Relaxed structures from a DFT study of the gas-phase oxidative addition Pt(CH2CHCH2)2 + CH3OH → PtH(CH2CHCH2)2(CH3O)

They can include metastable forms and fragments. Learned potentials proposed many of the starting structures.

A free molecule (7 C, 14 H, 1 O and 1 Pt atoms, singlet), relaxed in ωB97X-D3(BJ):
23
pbc="F F F"
Pt -0.014 -0.074 -0.217
C -1.183 -1.651 0.598
H -0.582 -2.015 1.436
H -1.598 -2.416 -0.064
C -1.958 -0.448 0.78
H -2.829 -0.297 0.131
C -1.452 0.652 1.471
H -2 1.597 1.436
H -0.702 0.526 2.257
C -0.887 0.51 -2.093
H -0.341 0.019 -2.903
H -1.975 0.489 -2.205
C -0.308 1.657 -1.452
H -0.967 2.39 -0.973
C 1.06 1.649 -1.113
H 1.795 1.193 -1.781
H 1.439 2.417 -0.434
C 2.345 -1.063 1.231
H 3.027 -0.553 0.518
H 2.195 -2.097 0.853
H 2.877 -1.138 2.199
O 1.146 -0.374 1.431
H 0.914 -0.974 -1.106

A free molecule (7 C, 14 H, 1 O and 1 Pt atoms, singlet), relaxed in ωB97X-D3(BJ):
23
pbc="F F F"
Pt -0.448 0.06 -0.397
C -1.596 -0.789 1.175
H -0.918 -0.818 2.031
H -2.189 -1.691 1.006
C -2.2 0.468 0.811
H -3.143 0.442 0.254
C -1.466 1.662 0.807
H -1.905 2.541 0.328
H -0.638 1.813 1.506
C 0.856 -1.277 -1.412
H 1.739 -1.398 -0.781
H 0.463 -2.202 -1.84
C 0.726 -0.084 -2.213
H 0.126 -0.14 -3.128
C 1.01 1.185 -1.693
H 1.758 1.32 -0.906
H 0.702 2.065 -2.261
C 1.746 -0.613 1.634
H 2.57 -0.99 0.987
H 1.132 -1.501 1.905
H 2.23 -0.261 2.566
O 1.016 0.425 1.067
H -1.571 -0.217 -1.446
